First-principles data

MgMnCl4 in P2/m, no. 10 / r2SCAN+U / maximum local magnetic moment: 4.50 Bohr magnetons / saturation magnetisation μ_0M_s: 0.00 T / energy gain of the FM state over the most stable alternative spin configuration: -1 meV per magnetic atom
double perovskite Ca2FeWO6 in P2_1/c, no. 14 / r2SCAN+U / maximum local magnetic moment: 3.44 Bohr magnetons / saturation magnetisation μ_0M_s: 0.00 T / energy gain of the FM state over the most stable alternative spin configuration: -7 meV per magnetic atom
MnSiN2 in I-42d / r2SCAN / maximum local magnetic moment: 3.64 Bohr magnetons / saturation magnetisation μ_0M_s: 0.00 T / energy gain of the FM state over the most stable alternative spin configuration: -412 meV per magnetic atom
ScVCl6 in C2/c / r2SCAN+U+rVV10 (remark: the magnetic order is undecided) / maximum local magnetic moment: 1.75 Bohr magnetons / saturation magnetisation μ_0M_s: 0.00 T / energy gain of the FM state over the most stable alternative spin configuration: 0.0 meV per magnetic atom
Hf4CoP in P6_222, no. 180 / r2SCAN / maximum local magnetic moment: 1.24 Bohr magnetons / saturation magnetisation μ_0M_s: 0.00 T / absolute spin polarisation at the Fermi level: 0.0 % / energy gain of the FM state over the most stable alternative spin configuration: -79 meV per magnetic atom
MnVSe2 in P4/mmm / r2SCAN / maximum local magnetic moment: 4.33 Bohr magnetons / saturation magnetisation μ_0M_s: 0.00 T / energy gain of the FM state over the most stable alternative spin configuration: -112 meV per magnetic atom
Li4Cr2TcO7 in P1, no. 1 / r2SCAN+rVV10 (remark: the magnetic order is undecided) / maximum local magnetic moment: 2.33 Bohr magnetons / saturation magnetisation μ_0M_s: 0.29 T / energy gain of the FM state over the most stable alternative spin configuration: -119 meV per magnetic atom
U4Ir7Be6 in Im-3m / r2SCAN / maximum local magnetic moment: 1.43 Bohr magnetons / saturation magnetisation μ_0M_s: 0.00 T / absolute spin polarisation at the Fermi level: 0.0 % / energy gain of the FM state over the most stable alternative spin configuration: -6 meV per magnetic atom